Relaxed structures from a DFT study of Al at the coincidence interface of Rh(111) with N-terminated wurtzite AlN(000-1)

They can include metastable forms and reference structures, such as a clean host or a free molecule. Learned potentials proposed many of the starting structures, and made any amorphous part.

A periodic cell (Al37N36Rh83), relaxed in r2SCAN with the first 30 atoms held:
156
Lattice="8.0621 4.6547 0 -8.0621 4.6547 0 0 0 25.6194" pbc="T T T"
N -0.891 1.541 21.264
N -3.59 3.099 21.264
N 1.785 3.099 21.264
N -6.266 4.657 21.264
N -0.891 4.657 21.264
N 4.484 4.657 21.264
N -3.579 6.196 21.264
N 1.796 6.196 21.264
N -0.902 7.754 21.264
Al -2.676 1.566 21.894
Al 2.699 1.566 21.894
Al -0.02 3.099 21.894
Al 5.354 3.098 21.894
Al -2.676 4.632 21.894
Al 2.699 4.632 21.894
Al 0.011 6.221 21.894
Al 2.667 7.753 21.894
Al 0.012 9.287 21.894
Rh -1.791 3.099 24.238
Rh 3.584 3.099 24.238
Rh 0.897 7.754 24.238
Rh -0.451 0.773 24.287
Rh -4.474 3.101 24.287
Rh 0.9 3.101 24.287
Rh -5.821 5.422 24.287
Rh -3.138 5.429 24.287
Rh -0.447 5.422 24.287
Rh 2.237 5.428 24.287
Rh 4.928 5.422 24.287
Rh -1.787 7.756 24.287
Rh -3.122 2.309 0.846
Rh -0.44 2.344 0.847
Rh 2.253 2.309 0.847
Rh -7.185 4.65 0.843
Rh -1.809 4.649 0.845
Rh 3.563 4.65 0.845
Rh -3.127 6.998 0.845
Rh -0.434 6.964 0.847
Rh 2.248 6.998 0.845
Rh -4.477 4.652 0.857
Rh 0.895 4.651 0.858
Rh 6.272 4.653 0.857
Rh -1.784 1.552 3.033
Rh 0.9 1.553 3.027
Rh -5.823 3.883 3.034
Rh -3.135 3.872 3.033
Rh -0.448 3.883 3.04
Rh 2.241 3.872 3.034
Rh 4.927 3.884 3.033
Rh -4.467 6.204 3.04
Rh -1.788 6.207 3.026
Rh 0.904 6.207 3.031
Rh 3.583 6.204 3.035
Rh -0.446 8.531 3.038
Rh -0.443 0.772 5.224
Rh -4.471 3.108 5.234
Rh -1.785 3.105 5.236
Rh 0.896 3.104 5.235
Rh 3.583 3.11 5.231
Rh -5.827 5.434 5.233
Rh -3.136 5.436 5.221
Rh -0.446 5.431 5.233
Rh 2.248 5.435 5.225
Rh 4.936 5.435 5.232
Rh -1.789 7.754 5.236
Rh 0.9 7.755 5.233
Rh -3.133 2.337 7.43
Rh -0.444 2.336 7.441
Rh 2.239 2.337 7.428
Rh -7.157 4.657 7.423
Rh -4.475 4.66 7.439
Rh -1.777 4.655 7.433
Rh 0.899 4.657 7.44
Rh 3.595 4.664 7.424
Rh 6.278 4.657 7.439
Rh -3.136 6.978 7.421
Rh -0.448 6.986 7.432
Rh 2.247 6.978 7.425
Rh -1.747 1.562 9.624
Rh 0.897 1.56 9.629
Rh -5.828 3.91 9.614
Rh -3.135 3.86 9.619
Al -0.441 3.906 9.64
Rh 2.213 3.859 9.617
Rh 4.927 3.91 9.615
Rh -4.437 6.206 9.615
Rh -1.773 6.181 9.638
Rh 0.922 6.19 9.634
Rh 3.588 6.209 9.636
Rh -0.46 8.513 9.619
Rh -1.752 3.138 11.707
Rh 3.591 3.114 11.71
Rh 0.902 7.789 11.721
Rh -0.387 0.699 11.805
Rh -4.595 3.108 11.805
Rh 0.804 3.125 11.785
Rh -3.069 5.341 11.803
Rh 2.302 5.341 11.808
Rh -5.748 5.542 11.813
Rh -0.391 5.578 11.828
Rh 4.992 5.566 11.821
Rh -1.899 7.781 11.809
N -0.004 3.093 13.814
N -2.704 4.661 13.828
N 2.669 4.658 13.83
N 8.047 4.661 13.826
N -5.397 6.178 13.835
N 5.348 6.168 13.846
N -2.675 7.743 13.828
N 2.699 7.745 13.831
N -0.016 6.174 13.858
Al -0.912 1.545 14.37
Al -3.583 3.091 14.37
Al 1.777 3.091 14.363
Al -6.28 4.637 14.374
Al -0.908 4.636 14.378
Al 4.465 4.63 14.378
Al -3.596 6.199 14.372
Al 1.783 6.199 14.379
Al -0.897 7.748 14.375
N -0.906 1.546 16.28
N -3.582 3.094 16.281
N 1.788 3.093 16.276
N -6.28 4.638 16.283
N -0.907 4.637 16.286
N 4.468 4.635 16.286
N -3.593 6.202 16.281
N 1.785 6.202 16.286
N -0.896 7.749 16.284
Al -0.005 3.092 16.868
Al -2.695 4.647 16.869
Al 2.679 4.644 16.868
Al -5.383 6.195 16.864
Al -0.007 6.194 16.866
Al 5.366 6.193 16.865
Al -2.691 7.746 16.869
Al 2.685 7.748 16.869
Al -0.007 9.302 16.868
N -0.003 3.095 18.771
N -2.691 4.647 18.771
N 2.684 4.646 18.771
N -5.378 6.199 18.768
N -0.003 6.199 18.77
N 5.371 6.199 18.769
N -2.69 7.749 18.772
N 2.685 7.751 18.771
N -0.003 9.302 18.771
Al -0.898 1.542 19.358
Al -3.588 3.096 19.358
Al 1.786 3.095 19.359
Al -6.272 4.65 19.358
Al -0.898 4.649 19.358
Al 4.477 4.649 19.358
Al -3.586 6.197 19.358
Al 1.79 6.197 19.358
Al -0.9 7.75 19.358

A periodic cell (Al37N36Rh83), relaxed in r2SCAN with the first 30 atoms held:
156
Lattice="8.0621 4.6547 0 -8.0621 4.6547 0 0 0 25.6194" pbc="T T T"
N -0.891 1.541 21.264
N -3.59 3.099 21.264
N 1.785 3.099 21.264
N -6.266 4.657 21.264
N -0.891 4.657 21.264
N 4.484 4.657 21.264
N -3.579 6.196 21.264
N 1.796 6.196 21.264
N -0.902 7.754 21.264
Al -2.676 1.566 21.894
Al 2.699 1.566 21.894
Al -0.02 3.099 21.894
Al 5.354 3.098 21.894
Al -2.676 4.632 21.894
Al 2.699 4.632 21.894
Al 0.011 6.221 21.894
Al 2.667 7.753 21.894
Al 0.012 9.287 21.894
Rh -1.791 3.099 24.238
Rh 3.584 3.099 24.238
Rh 0.897 7.754 24.238
Rh -0.451 0.773 24.287
Rh -4.474 3.101 24.287
Rh 0.9 3.101 24.287
Rh -5.821 5.422 24.287
Rh -3.138 5.429 24.287
Rh -0.447 5.422 24.287
Rh 2.237 5.428 24.287
Rh 4.928 5.422 24.287
Rh -1.787 7.756 24.287
Rh -3.127 2.308 0.844
Rh -0.446 2.343 0.844
Rh 2.247 2.309 0.843
Rh -7.191 4.65 0.844
Rh -1.816 4.648 0.843
Rh 3.558 4.648 0.845
Rh -3.133 6.997 0.845
Rh -0.44 6.962 0.844
Rh 2.241 6.997 0.845
Rh -4.484 4.652 0.857
Rh 0.891 4.651 0.855
Rh 6.265 4.651 0.856
Rh -1.794 1.551 3.033
Rh 0.887 1.551 3.027
Rh -5.835 3.882 3.032
Rh -3.145 3.872 3.031
Rh -0.459 3.882 3.032
Rh 2.229 3.873 3.033
Rh 4.915 3.883 3.032
Rh -4.479 6.204 3.034
Rh -1.8 6.206 3.026
Rh 0.893 6.206 3.034
Rh 3.575 6.205 3.027
Rh -0.458 8.527 3.031
Rh -0.461 0.777 5.229
Rh -4.492 3.102 5.227
Rh -1.805 3.102 5.226
Rh 0.881 3.102 5.235
Rh 3.57 3.103 5.224
Rh -5.837 5.431 5.224
Rh -3.146 5.43 5.231
Rh -0.461 5.432 5.224
Rh 2.227 5.432 5.227
Rh 4.91 5.43 5.236
Rh -1.805 7.757 5.226
Rh 0.882 7.76 5.234
Rh -3.153 2.338 7.422
Rh -0.465 2.328 7.427
Rh 2.22 2.331 7.416
Rh -7.176 4.654 7.412
Rh -4.497 4.656 7.437
Rh -1.809 4.661 7.404
Rh 0.88 4.659 7.431
Rh 3.575 4.657 7.417
Rh 6.258 4.655 7.432
Rh -3.155 6.981 7.419
Rh -0.47 6.982 7.425
Rh 2.225 6.976 7.422
Rh -1.775 1.547 9.617
Rh 0.879 1.568 9.631
Rh -5.855 3.917 9.619
Rh -3.164 3.857 9.616
Rh -0.454 3.894 9.623
Rh 2.205 3.856 9.594
Rh 4.903 3.913 9.615
Rh -4.463 6.203 9.616
Rh -1.809 6.2 9.631
Rh 0.915 6.208 9.62
Rh 3.57 6.207 9.634
Rh -0.481 8.507 9.608
Rh -1.817 3.091 11.704
Rh 3.543 3.105 11.702
Rh 0.876 7.773 11.712
Rh -0.432 0.682 11.792
Rh -4.628 3.102 11.82
Rh -3.09 5.323 11.811
Rh 2.25 5.299 11.793
Rh 4.96 5.532 11.82
Rh -5.794 5.572 11.797
Rh -0.406 5.553 11.791
Rh -1.949 7.751 11.827
Al 0.667 3.111 11.915
N -0.001 0.004 13.819
N -5.346 3.09 13.841
N 0.063 3.088 13.803
N 2.676 4.647 13.833
N -2.682 4.656 13.829
N -5.386 6.191 13.841
N -0.006 6.179 13.833
N 5.374 6.18 13.838
N -2.659 7.745 13.847
Al -0.884 1.548 14.371
Al -3.569 3.093 14.376
Al 1.82 3.091 14.438
Al -6.266 4.64 14.368
Al -0.881 4.633 14.369
Al 4.481 4.638 14.374
Al -3.58 6.198 14.371
Al 1.793 6.198 14.37
Al -0.88 7.748 14.374
N -0.89 1.548 16.279
N -3.569 3.094 16.284
N 1.804 3.094 16.316
N -6.268 4.64 16.281
N -0.89 4.636 16.279
N 4.479 4.639 16.284
N -3.581 6.201 16.282
N 1.795 6.201 16.282
N -0.882 7.749 16.284
Al 0.002 3.093 16.88
Al -2.681 4.647 16.867
Al 2.695 4.654 16.881
Al -5.367 6.188 16.878
Al 0.005 6.195 16.866
Al 5.38 6.194 16.866
Al -2.679 7.748 16.866
Al 2.695 7.748 16.866
Al 0.005 9.302 16.869
N 0.002 3.096 18.776
N -2.682 4.648 18.77
N 2.692 4.649 18.777
N -5.37 6.197 18.776
N 0.004 6.199 18.77
N 5.379 6.199 18.769
N -2.684 7.751 18.77
N 2.691 7.751 18.769
N 0.004 9.303 18.771
Al -0.892 1.542 19.361
Al -3.581 3.096 19.358
Al 1.793 3.096 19.36
Al -6.266 4.648 19.361
Al 4.485 4.65 19.36
Al -0.892 4.651 19.361
Al -3.577 6.197 19.36
Al 1.796 6.199 19.361
Al -0.894 7.751 19.358

A periodic cell (Al37N36Rh83), relaxed in r2SCAN with the first 30 atoms held:
156
Lattice="8.0621 4.6547 0 -8.0621 4.6547 0 0 0 25.6194" pbc="T T T"
N -0.891 1.541 21.264
N -3.59 3.099 21.264
N 1.785 3.099 21.264
N -6.266 4.657 21.264
N -0.891 4.657 21.264
N 4.484 4.657 21.264
N -3.579 6.196 21.264
N 1.796 6.196 21.264
N -0.902 7.754 21.264
Al -2.676 1.566 21.894
Al 2.699 1.566 21.894
Al -0.02 3.099 21.894
Al 5.354 3.098 21.894
Al -2.676 4.632 21.894
Al 2.699 4.632 21.894
Al 0.011 6.221 21.894
Al 2.667 7.753 21.894
Al 0.012 9.287 21.894
Rh -1.791 3.099 24.238
Rh 3.584 3.099 24.238
Rh 0.897 7.754 24.238
Rh -0.451 0.773 24.287
Rh -4.474 3.101 24.287
Rh 0.9 3.101 24.287
Rh -5.821 5.422 24.287
Rh -3.138 5.429 24.287
Rh -0.447 5.422 24.287
Rh 2.237 5.428 24.287
Rh 4.928 5.422 24.287
Rh -1.787 7.756 24.287
Rh -3.123 2.306 0.844
Rh -0.441 2.34 0.846
Rh 2.249 2.306 0.846
Rh -7.188 4.648 0.846
Rh -1.813 4.647 0.844
Rh 3.561 4.646 0.844
Rh -3.13 6.996 0.845
Rh -0.436 6.961 0.844
Rh 2.245 6.997 0.845
Rh -4.48 4.649 0.859
Rh 6.268 4.649 0.859
Rh 0.894 4.65 0.859
Rh -1.788 1.547 3.033
Rh 0.894 1.547 3.034
Rh -5.827 3.878 3.033
Rh -3.135 3.867 3.038
Rh -0.452 3.879 3.032
Rh 2.236 3.869 3.033
Rh 4.919 3.877 3.039
Rh -4.475 6.201 3.031
Rh -1.794 6.202 3.029
Rh 0.9 6.205 3.038
Rh 3.582 6.202 3.026
Rh -0.452 8.524 3.032
Rh -0.448 0.772 5.235
Rh -4.489 3.097 5.232
Rh -1.798 3.101 5.222
Rh 0.893 3.095 5.235
Rh 3.585 3.099 5.222
Rh -5.829 5.427 5.235
Rh -3.14 5.429 5.233
Rh -0.453 5.421 5.233
Rh 2.24 5.42 5.231
Rh 4.926 5.432 5.232
Rh 0.892 7.747 5.222
Rh -1.79 7.753 5.234
Rh -3.143 2.331 7.422
Rh -0.445 2.313 7.431
Rh 2.225 2.322 7.43
Rh -4.483 4.648 7.442
Rh 0.895 4.65 7.442
Rh 3.589 4.648 7.422
Rh -7.164 4.659 7.43
Rh -1.793 4.651 7.425
Rh 6.266 4.651 7.442
Rh -3.138 6.975 7.425
Rh -0.453 6.978 7.425
Rh 2.231 6.969 7.421
Rh -1.734 1.543 9.618
Rh -3.154 3.846 9.618
Rh 2.202 3.822 9.617
Rh -5.855 3.929 9.618
Rh -0.458 3.895 9.616
Rh 4.905 3.901 9.618
Rh -4.463 6.196 9.617
Rh -1.796 6.201 9.639
Rh 0.924 6.203 9.618
Rh 3.579 6.201 9.632
Rh -0.466 8.513 9.616
Al 0.892 1.547 9.697
Rh -1.78 3.089 11.712
Rh 3.561 3.085 11.713
Rh 0.888 7.771 11.712
Rh -0.424 0.675 11.815
Rh -4.594 3.095 11.803
Rh 0.794 3.122 11.815
Rh -3.067 5.314 11.815
Rh 2.293 5.33 11.804
Rh -5.759 5.496 11.815
Rh -0.392 5.544 11.815
Rh 4.976 5.522 11.804
Rh -1.93 7.746 11.815
N 0.004 0.008 13.828
N 2.671 1.542 13.829
N -5.353 3.097 13.831
N 0.01 3.086 13.83
N -2.701 4.668 13.839
N 2.676 4.666 13.829
N -0.012 6.178 13.84
N 5.363 6.181 13.83
N -2.663 7.752 13.841
Al -0.9 1.543 14.376
Al -3.576 3.096 14.373
Al 1.79 3.101 14.377
Al -6.267 4.646 14.377
Al -0.901 4.638 14.373
Al 4.474 4.642 14.373
Al -3.59 6.209 14.373
Al 1.788 6.207 14.373
Al -0.885 7.752 14.373
N -0.899 1.548 16.284
N -3.576 3.096 16.283
N 1.795 3.1 16.284
N -6.27 4.645 16.284
N -0.9 4.641 16.283
N 4.474 4.643 16.282
N -3.588 6.208 16.283
N 1.789 6.207 16.282
N -0.887 7.753 16.283
Al 0 3.096 16.869
Al -2.689 4.652 16.866
Al 2.686 4.652 16.868
Al -5.376 6.201 16.869
Al -0.001 6.197 16.866
Al 5.373 6.197 16.868
Al -2.684 7.753 16.866
Al 2.691 7.752 16.868
Al 0.001 9.304 16.869
N 0 3.098 18.771
N -2.687 4.65 18.77
N 2.688 4.65 18.771
N -5.374 6.202 18.771
N 0 6.201 18.77
N 5.375 6.201 18.771
N -2.687 7.753 18.77
N 2.688 7.753 18.771
N 0.001 9.304 18.771
Al -0.894 1.544 19.359
Al -3.584 3.098 19.358
Al 1.79 3.099 19.359
Al -6.268 4.652 19.359
Al -0.895 4.651 19.358
Al 4.48 4.651 19.358
Al -3.582 6.2 19.358
Al 1.793 6.2 19.358
Al -0.897 7.753 19.358

A periodic cell (Al37N36Rh83), relaxed in r2SCAN with the first 30 atoms held:
156
Lattice="8.0621 4.6547 0 -8.0621 4.6547 0 0 0 25.6194" pbc="T T T"
N -0.891 1.541 21.264
N -3.59 3.099 21.264
N 1.785 3.099 21.264
N -6.266 4.657 21.264
N -0.891 4.657 21.264
N 4.484 4.657 21.264
N -3.579 6.196 21.264
N 1.796 6.196 21.264
N -0.902 7.754 21.264
Al -2.676 1.566 21.894
Al 2.699 1.566 21.894
Al -0.02 3.099 21.894
Al 5.354 3.098 21.894
Al -2.676 4.632 21.894
Al 2.699 4.632 21.894
Al 0.011 6.221 21.894
Al 2.667 7.753 21.894
Al 0.012 9.287 21.894
Rh -1.791 3.099 24.238
Rh 3.584 3.099 24.238
Rh 0.897 7.754 24.238
Rh -0.451 0.773 24.287
Rh -4.474 3.101 24.287
Rh 0.9 3.101 24.287
Rh -5.821 5.422 24.287
Rh -3.138 5.429 24.287
Rh -0.447 5.422 24.287
Rh 2.237 5.428 24.287
Rh 4.928 5.422 24.287
Rh -1.787 7.756 24.287
Rh -3.124 2.305 0.844
Rh -0.441 2.342 0.844
Rh 2.252 2.307 0.841
Rh -7.187 4.647 0.844
Rh -1.814 4.648 0.844
Rh 3.562 4.646 0.841
Rh -3.13 6.996 0.841
Rh -0.437 6.961 0.844
Rh 2.246 6.995 0.844
Rh 0.896 4.649 0.855
Rh 6.268 4.648 0.856
Rh -4.48 4.651 0.856
Rh -1.785 1.548 3.029
Rh 0.893 1.547 3.027
Rh -5.826 3.879 3.03
Rh -3.138 3.867 3.029
Rh -0.453 3.88 3.029
Rh 2.237 3.869 3.031
Rh 4.923 3.879 3.031
Rh -4.473 6.202 3.03
Rh -1.79 6.201 3.027
Rh 0.9 6.202 3.03
Rh 3.583 6.204 3.027
Rh -0.45 8.524 3.03
Rh -0.45 0.77 5.234
Rh -4.481 3.099 5.234
Rh -1.794 3.098 5.223
Rh 0.895 3.095 5.221
Rh 3.582 3.098 5.229
Rh -5.828 5.425 5.222
Rh -3.135 5.428 5.221
Rh -0.449 5.425 5.233
Rh 2.239 5.428 5.222
Rh 4.922 5.426 5.221
Rh -1.791 7.75 5.222
Rh 0.894 7.752 5.227
Rh -3.137 2.318 7.418
Rh -0.446 2.324 7.418
Rh 2.233 2.323 7.414
Rh -7.159 4.649 7.427
Rh -4.479 4.633 7.409
Rh -1.797 4.651 7.418
Rh 0.878 4.656 7.409
Rh 3.584 4.652 7.414
Rh 6.281 4.66 7.409
Rh -3.136 6.973 7.414
Rh -0.455 6.985 7.426
Rh 2.233 6.969 7.426
Rh -1.752 1.54 9.615
Rh 0.903 1.547 9.639
Rh -3.164 3.84 9.614
Rh -5.834 3.91 9.622
Rh -0.467 3.913 9.613
Rh 2.217 3.857 9.58
Rh 4.919 3.898 9.579
Rh -4.457 6.192 9.58
Rh -1.801 6.209 9.639
Rh 0.929 6.189 9.623
Rh 3.577 6.191 9.639
Rh -0.478 8.502 9.623
Al 3.579 3.098 11.644
Rh -1.796 3.097 11.712
Rh 0.892 7.752 11.71
Rh -0.381 0.656 11.808
Rh -4.617 3.093 11.809
Rh 0.758 3.096 11.806
Rh 2.361 5.24 11.825
Rh -3.071 5.309 11.805
Rh -0.388 5.543 11.809
Rh 4.989 5.54 11.806
Rh -5.729 5.626 11.825
Rh -2.019 7.736 11.825
N -0.006 0.01 13.826
N -5.359 3.093 13.827
N 0.021 3.097 13.84
N -2.699 4.668 13.839
N -0.013 6.188 13.827
N 5.362 6.181 13.84
N 2.683 4.657 13.865
N -5.382 6.193 13.865
N -2.68 7.75 13.866
Al -0.9 1.55 14.374
Al -3.579 3.097 14.374
Al 1.792 3.099 14.401
Al -6.271 4.644 14.375
Al -0.9 4.644 14.374
Al 4.478 4.646 14.4
Al -3.586 6.201 14.4
Al 1.786 6.202 14.375
Al -0.894 7.755 14.375
N -0.9 1.551 16.284
N -3.578 3.097 16.285
N 1.795 3.098 16.301
N -6.274 4.641 16.284
N -0.9 4.644 16.285
N 4.476 4.645 16.301
N -3.586 6.204 16.301
N 1.786 6.207 16.285
N -0.889 7.753 16.285
Al -0.001 3.098 16.874
Al -2.688 4.649 16.874
Al 2.684 4.654 16.876
Al -5.378 6.196 16.876
Al -0.002 6.2 16.871
Al 5.374 6.201 16.874
Al -2.683 7.752 16.875
Al 2.688 7.752 16.871
Al -0.001 9.306 16.87
N -0.002 3.098 18.775
N -2.687 4.648 18.775
N 2.687 4.651 18.776
N -5.375 6.201 18.776
N -0.001 6.201 18.773
N 5.375 6.203 18.775
N -2.687 7.753 18.776
N 2.687 7.753 18.773
N 0 9.305 18.773
Al -0.895 1.545 19.361
Al -3.585 3.098 19.361
Al 1.789 3.098 19.36
Al -6.27 4.651 19.361
Al -0.895 4.652 19.361
Al 4.48 4.652 19.36
Al -3.582 6.199 19.36
Al 1.792 6.2 19.361
Al -0.897 7.753 19.361
